Simulation summary

* Ti5N2 (C2/c), (510) surface: r²SCAN surface energy γ 2.28 J m⁻²
* Al5O6(NO2)(OH)2 (P-1, No. 2), element: N: the Bethe-Salpeter equation for an X-ray absorption spectrum (on r²SCAN's bands) BSE absorption cross-section at the first N K-edge peak 7.39 Mb
* ErCoH6 (R-3m, No. 166): r²SCAN (remark: 4f moments left out) magnetic moment 0.00 μB per atom
* TlCuHfS3 (Cmcm), temperature: 900, bands: hse06, carriers: holes, doping: 19: r²SCAN's bands fitted to HSE06's (with spin-orbit coupling) HSE06 band gap of the underlying bands, including spin–orbit coupling 1.74 eV
* Au3Cr7O12 (P63/mcm, No. 193): HSE calculated band-gap energy (incl. SOC) 2.30 eV, crystallographic density D_x 7.80 g/cc, formation energy ΔE_cp relative to the most competing phases 55 meV/atom
* Bi2FeInO6 (P21/c, No. 14): r²SCAN+U largest atomic magnetic moment 4.01 Bohr magnetons, volume magnetization μ_0M 0.00 T, energy of the lowest non-ferromagnetic order relative to the ferromagnetic state -15.1 meV per magnetic atom
* TlIn2Pb (P4/mmm): r²SCAN+rVV10 current spin polarization (I_maj − I_min)/(I_maj + I_min) 0.00 %, rms electron velocity at the Fermi level 13.21 10⁵ m/s, lowest Drude plasma frequency in any crystal direction 8.17 eV, ρλ 10.1 10⁻¹⁶ Ω m², ρ_0λ along the optimal transport axis 9.8 10⁻¹⁶ Ω m², highest ρλ among the transport axes 10.2 10⁻¹⁶ Ω m²
* Ta2GeSi3 (P4mm), spin-orbit: if heavy: Ziman's formula (on r²SCAN's electron-phonon coupling, with PBEsol's spin-orbit correction) (1/ρ)(dρ/dT) of the phonon-limited resistivity at 300 K in r2SCAN with any SOC correction 0.392 % per K